Calculated properties

PET-OMat-S (machine-learned potential) predicts that Ga2 In1 N3 (P3m1, trigonal) has a volume of 13.2 Å^3/atom.
PBEsol predicts that ordered Cd0.25Zn0.75O (Pm, monoclinic) (+1% uniaxial strain along [010]) has a volume of 12.9 Å^3/atom.
PBEsol predicts that BAlAs2 (Pmn21) has a volume of 17.9 Å^3/atom.
r²SCAN gives ordered Sn0.4Ge0.6 (Cm, monoclinic) (+0.75% biaxial strain in the (001) plane) a volume of 27.8 Å^3/atom.